Task: estimate the rev-vdW-DF2 result for a neutral Cu-on-Au antisite (12-fold site) in Au₈CuSn₂ [Immm] (33-atom cell, chemical potentials of the pure elements) (remark: doubtful: it includes the strain energy of another functional's geometry).
Answer: E_form -0.1 eV

Task: estimate the HSE06 result for a neutral P-on-Ni antisite in Cs2NiP2S6 [P21/c] (44-atom cell).
Answer: calculated largest gap near EF 1.927 eV, calculated energy separation between the highest filled and lowest empty states 1.927 eV, total spin magnetic moment of the cell 5 Bohr magnetons and largest atomic spin magnetic moment 1.584 Bohr magnetons

Q: What does PET-MAD-S 1.6 (machine-learned potential) give for a W atom occupying a Bi lattice site (9-fold site) in Ca₅Bi₃O [Fmmm] (1 out of 12)?
A: The substitution energy E_sub is 7.5 eV.

Task: estimate the r²SCAN+SOC result for the neutral Zn vacancy (5-fold site) in Y₂AuZn₅ [P2₁/m] (32-atom cell, chemical potentials of the pure elements) (remark: doubtful: it includes the strain energy of another functional's geometry).
Answer: E_form 1.3 eV

Task: estimate the r²SCAN+SOC result for a Zr atom occupying a Nb lattice site in Nb₄FeP [P4/mcc] (1 out of 16).
Answer: electronic DOS in a window of about ±0.4 eV centered on the Fermi energy 0.885 states/eV per atom

Task: estimate the r2SCAN result for a Ge atom occupying a Ga lattice site in LaGaAl [P6₃/mmc] (1 out of 8).
Answer: cell parameter a 4.342 Å, cell length c 9.034 Å, ⟨dNN⟩ (dopant site, 3-fold coordination) 2.532 Å and volume change per atom -0.568 %

Q: What does r2SCAN give for SrSc₄Zn₅ [P4/mmm]?
A: The cell parameter a is 3.423 Å, the cell length c is 17.17 Å, the theoretical density is 4.907 g/cm³, the mean nearest-neighbour distance is 2.917 Å and the shortest nearest-neighbor distance is 2.826 Å.

Q: What does HSE06 give for AuInSn [P42/mmc]?
A: The electronic DOS in a window of about ±0.4 eV centered on the Fermi energy is 0.316 states/eV per atom.

Q: What does PBEsol give for a (11-20) slab of CaCdPH [P6₃mc] (film 4.2 angstroms in thickness)?
A: The specific surface energy is 0.7 J/m2.

Task: estimate the HSE06 result for a neutral S-on-Pb antisite (next to 6 Se) in Pb₆SSe₄Te [P1] (36-atom cell, chemical potentials of the pure elements) (remark: doubtful: it includes the strain energy of another functional's geometry).
Answer: E_form 3.2 eV

Task: estimate the HSE06 result for a neutral Sr vacancy (site 1 of 7) in BaSr15 [P4/mmm] (32-atom cell).
Answer: electronic DOS in a window of about ±0.4 eV centered on the Fermi energy 1.088 states/eV per atom

Q: What does r2SCAN give for YAuSi [P6₃/mmc]?
A: The electronic DOS in a window of about ±0.4 eV centered on the Fermi energy is 0.388 states/eV per atom.